DFT results

r2SCAN run on V_O defect in the interface region of a-Al2O3 on a-InGaZn4O7, 2.6 Å into the amorphous InGaZn4O7 from interface 2, total charge +2, reaction: H in the O vacancy + H on a nearby anion → the vacancy + H2 (remark: one path at one site in one model; not checked against measurements) finished: reverse reaction barrier = 0.43 eV
HSE06-D3(BJ)//r2SCAN+rVV10 with a ωB97M-V cluster correction run on otherwise H-covered Si(001)-2×1, reaction BH2* + H* → BH* + H2(g) (elimination from an adsorbed fragment; the group's H leaves with the other site's H) at neighbouring atoms of two dimers in one row (Ge-BH2 and Ge-H), 2.36 nm² cell (remark: not checked against measurements; a lower path may exist; other bonds change too; the path's product lies well above the lowest; the surface rearranged as it relaxed) finished: reverse barrier height with respect to the products in their adsorbed state = 1.04 eV
r2SCAN+rVV10 run on O-vacancy defect near the Hf0.5Zr0.5O2(100) (orthorhombic)/SiO2 (amorphous) interface, 1.8 Å into the amorphous SiO2 from interface 1, total charge 0, reaction: Si-Si + a free H atom → Si• + H-Si, or a bridge of H (remark: one path at one site in one model; an end point may not be fully relaxed; may include a change elsewhere in the stack; more than one step, with one saddle converged; the path dips below its end; not checked against measurements) finished: reverse reaction barrier = 0.45 eV
ωB97M-V//r2SCAN+rVV10 with a CCSD(T) cluster correction run on β-Si3N4(0001) terminated with 6.0 NH2/nm² and 6.0 NH/nm², etch step (*N)2(*NH)Si(NH2) + HBr(g) → (*N)2(*NH)SiBr + NH3(g) (HBr replacing NH2), 1.50 nm² cell (remark: r2SCAN+rVV10 missed its lab check on barriers; a higher saddle may lie on the way; the saddle covers only a later part of the step; the saddle covers only part of the step) finished: energy barrier of the back reaction from the adsorbed products = 1.61 eV
r2SCAN run on O vacancy near the interface of HfO2 on SiO2 on Si(001), 0.1 Å into the amorphous HfO2 from interface 2, the first interface of SiO2 with HfO2, total charge +1, reaction: H in the O vacancy → the vacancy + H on a nearby anion (remark: one path at one site in one model; the products have a lower arrangement; not checked against measurements) finished: reverse reaction barrier = 0.51 eV, reaction energy = 1.43 eV
r2SCAN+rVV10 run on (101) surface of α-cristobalite SiO2 with a single-silanol density of 4.9 nm⁻², etch step (*O)3Si(CF3) + HF(g) + H2O(g) → (*O)2SiF(CF3) + *OH + H2O(g) (HF breaking the Si-O back bond, with H2O as the proton's relay), 1.63 nm² cell (remark: this method missed its lab check on barriers; a lower path may exist; the product is barely a minimum; the saddle may be that of another motion) finished: energy barrier for the back reaction from the adsorbed product complex = 0.02 eV
rev-vdW-DF2//r2SCAN+rVV10 run on clean (0001) surface of Ru, reaction WCl5 → WCl4* + Cl* (dissociative adsorption), 1.01 nm² cell (remark: r2SCAN+rVV10 missed its lab check on barriers; other bonds change too) finished: activation energy of the reverse reaction = 0.84 eV
HISS run on near-interface Si dangling bond (back bonds: 2 Si, 1 O) in SiO2 on Si(001), 1.2 Å into the Si from interface 1, total charge 0, reaction: Si• + H2O → Si-OH + H (remark: one path at one site in one model; the released atom ends up bonded, not free; an end point may not be fully relaxed; more than one step, with one saddle converged; not checked against measurements) finished: reverse reaction barrier = 1.38 eV
r2SCAN+rVV10 run on fluorinated monoclinic HfO2(-111), with 18.3 F per nm², etch step *HfF5 + HCl(g) → *HfF5-Cl + H (on 1 F) (HCl splitting its H-Cl bond), 1.31 nm² cell (remark: not checked against measurements; other bonds change too; the product isn't quite the equation's; the surface is metastable, as it has a lower form) finished: activation energy of the reverse reaction = 0.58 eV
r2SCAN+rVV10 run on regular indium-oxygen bond near the interface of amorphous Al2O3 on amorphous InGaZnO4, 3.3 Å into the amorphous InGaZnO4 from interface 2, total charge 0, reaction: In-O + HF → In-F + H-O (remark: one path at one site in one model; more than one step, with one saddle converged; not checked against measurements) finished: reverse reaction barrier = 0.75 eV
RPBE run on Si dangling bond (Si₂Ge back-bonds) near the interface of HfO2/SiO2 with Si0.5Ge0.5(001) strained to the Si lattice, 0.6 Å into the Si0.5Ge0.5 from interface 4, the lower (001) face of Si0.5Ge0.5 against SiO2, total charge 0, reaction: Si• + H2 → Si-H + H (remark: one path at one site in one model; the released atom ends up bonded, not free; the products have a lower arrangement; the same calculation in HSE06 missed its lab check) finished: reverse reaction barrier = 0.89 eV, reaction energy = 0.18 eV
RPBE run on unsaturated bond on a Ga atom bonded to three N atoms, close to the interface of SiO2 on the polar faces of Al0.25Ga0.75N, 0.6 Å into the Al0.25Ga0.75N from interface 1, the metal face, (0001), of Al0.25Ga0.75N against SiO2, total charge 0, reaction: among the atoms of Ga• + HF, a step that breaks O-H and forms O-H (remark: one path at one site in one model; a more direct path may be much lower; more than one step, with one saddle converged; not checked against measurements) finished: reverse reaction barrier = 0.41 eV
ωB97M-V//r2SCAN+rVV10 run on clean GaN (10-10) facet, reaction NH3(g) → NH2* + H* (dissociative adsorption; NH2 goes to the Ga atom and H to the N atom) at two bonded surface atoms (bare Ga and bare N), 1.32 nm² cell (remark: r2SCAN+rVV10 missed its lab check on barriers; a state may be no true minimum) finished: activation energy of the reverse reaction = 1.33 eV
r2SCAN+rVV10 run on AlN(0001), with three F for every four top Al atoms, etch step *AlF2 + HF(g) → *AlF2-F + H (on 1 N) (HF splitting its H-F bond), 1.00 nm² cell (remark: not checked against measurements; other bonds change too; the polar slab has an unscreened field; the product isn't quite the equation's) finished: reverse barrier height = 0.83 eV
RPBE//r2SCAN+rVV10 run on amorphous InGaZnO4 surface with an OH density of 6.9 nm⁻², reaction O-H* + O-Hf(NMe2)3* → (O)2Hf(NMe2)2* + HNMe2 (later ligand exchange; following O-H* + Hf(NMe2)4 → O-Hf(NMe2)3* + HNMe2; the grafted Hf is bonded to one O and one OH of the surface), 1.16 nm² cell (remark: r2SCAN+rVV10 missed its lab check on barriers; a lower path may exist; may be largely strain; one patch of a glass that a learned potential made; other bonds change too) finished: reverse barrier height with respect to the products in their adsorbed state = 0.81 eV, overall activation energy, largest rise from any state to a later one, with desorption included = 0.41 eV
RPBE run on regular aluminum-oxygen bond near the interface of amorphous Al2O3 on amorphous SiO2, 0.6 Å into the amorphous Al2O3 from interface 1, total charge 0, reaction: Al-O + H2O → Al-OH + H-O (remark: one path at one site in one model; the bonds that change differ from those named; an end point may not be fully relaxed; more than one step, with one saddle converged; the path dips below its end; not checked against measurements) finished: reverse reaction barrier = 0.53 eV